We ran PET-OMat-S (machine-learned potential) on rhombohedral Sn2Cd3Te5 in No. 166 (remark: without LO-TO splitting) and found that its highest zone-center phonon is 129 cm-1.